DFT results

[DFT (r2SCAN)] hexagonal La2O3 (No. 164), Zr_{La}, charge state -1 (remark: such values missed their lab check): initial-state ΔE_B(O 1s) w.r.t. perfect crystal (avg. of 2 atoms at r = 2.1 Å from defect center, lower-valued of 2 site types at this r) = 0.18 eV, initial-state O 1s core-level shift (CLS, binding-energy scale) from pristine bulk for one atom in the shell 2.1 Å from the defect center, higher in value of the shell's 2 site classes = 0.29 eV, initial-state O 1s core-level binding-energy shift relative to the perfect crystal, averaged over 2 atoms 2.2 Å from the defect center = 0.00 eV, initial-state O 1s core-level binding-energy shift relative to the perfect crystal, averaged over 2 atoms 3.4 Å from the defect center = -0.27 eV